Simulation summary

| Compound | Space group | Case | Theory | Remark | Formation energy [eV] |
|---|---|---|---|---|---|
| InSnBi | No. 156 | neutral bismuth vacancy, 27 atoms per supercell, pure elements as reference | DFT-LDA | doubtful: it includes the strain energy of another functional's geometry | 0.09 |
| MgGa2SnO6 | No. 164 | neutral magnesium on the gallium site, 40 atoms per supercell, pure elements as reference | DFT-LDA | doubtful: it includes the strain energy of another functional's geometry | 0.09 |
| Ta2W3MoN6 | No. 156 | neutral molybdenum vacancy, 48 atoms per supercell, pure elements as reference | rMS-RPBEl | doubtful: it includes the strain energy of another functional's geometry | 0.12 |
| Na3NbS2Se2 | No. 42 | neutral niobium vacancy, 32 atoms per supercell, pure elements as reference | r²SCAN+rVV10 | doubtful: it includes the strain energy of another functional's geometry | 4.90 |
| Ti2NAs | P63/mmc | neutral N vacancy, 32-atom cell, from the pure elements | GGA-PBEsol | - | 4.54 |
| Ga4B3As7 | No. 8 | neutral arsenic vacancy (site 6 of 7), 42 atoms per supercell, pure elements as reference | SevenNet-0 (machine-learned potential) | - | 1.43 |
| LaAgCuGe2 | I-4m2 | neutral La interstitial, 25-atom cell, from the pure elements | BEEF-vdW | doubtful: it includes the strain energy of another functional's geometry | 4.52 |
| ordered Ge0.625Si0.375 | No. 115 | neutral silicon on the germanium site (site 1 of 3), Ge-rich limit, 32-atom supercell | BEEF-vdW | doubtful: it includes the strain energy of another functional's geometry | -0.16 |
| Ti4AuC2As | P-6m2 | neutral C vacancy, 32-atom cell, from the pure elements | HSE | doubtful: it includes the strain energy of another functional's geometry | 2.89 |
| Pb7S4Se3 | No. 12 | neutral sulfur vacancy (site 2 of 2), 42 atoms per supercell, pure elements as reference | GGA-PBEsol | - | 2.15 |
| Ir2RhGa6 | P-3m1 | neutral Ga-on-Rh antisite, 36-atom cell, from the pure elements | GGA-PBEsol | doubtful | 1.28 |
| Sc3Ti5N8 | R-3m | neutral Ti-on-Sc antisite, 32-atom cell, from the pure elements | HSE | doubtful: it includes the strain energy of another functional's geometry | 0.69 |
| Si3Ge2Sn | No. 6 | neutral tin on the silicon site (site 3 of 6), 24 atoms per supercell, pure elements as reference | r²SCAN | - | 0.25 |
| Ba2MgPd4Sb3 | No. 115 | neutral antimony on the palladium site (site 1 of 3), 40 atoms per supercell, pure elements as reference | HSE | doubtful: it includes the strain energy of another functional's geometry | 1.59 |
| MgNiSi | No. 129 | neutral nickel on the magnesium site, 48 atoms per supercell, pure elements as reference | r²SCAN | - | 1.01 |
| Ti3GaC | No. 65 | neutral gallium vacancy, 30 atoms per supercell, pure elements as reference | r²SCAN+D3(BJ) | - | 3.92 |
| Zn7Al | P-6m2 | neutral Al vacancy, 48-atom cell, Zn-rich | PET-OMat-S (machine-learned potential) | doubtful: it relaxed to a cell whose proportions differ from the given one's by over 8% | 0.30 |
| ScSbSe2Te | P1 | neutral Se interstitial, 40-atom cell, from the pure elements | HSE06+D3(BJ) | doubtful: it includes the strain energy of another functional's geometry | 0.68 |
| LiSr2AgO4 | No. 123 | neutral strontium vacancy, 32 atoms per supercell, pure elements as reference | MS-PBEl | doubtful: it includes the strain energy of another functional's geometry | 8.25 |
| Rb2OsF6 | No. 164 | neutral rubidium vacancy, 27 atoms per supercell, pure elements as reference | r²SCAN | doubtful: the cell's symmetry or starting geometry may have kept it from a lower structure | 3.18 |
| Sc4Pd2AuAg | No. 166 | neutral palladium vacancy, 32 atoms per supercell, pure elements as reference | SevenNet-0 (machine-learned potential) | - | 1.96 |
| Ba3Ag8Ga3 | No. 2 | neutral barium vacancy (18-fold site), 28 atoms per supercell, pure elements as reference | HSE | doubtful: it includes the strain energy of another functional's geometry | 1.88 |
| AuIn | P21/m | neutral In vacancy, 24-atom cell, Au-rich | HSE | doubtful: it includes the strain energy of another functional's geometry | 0.81 |
| Ti5Mo3C2N2 | No. 5 | neutral nitrogen vacancy, 36 atoms per supercell, pure elements as reference | r²SCAN+SOC | doubtful: it includes the strain energy of another functional's geometry | 3.79 |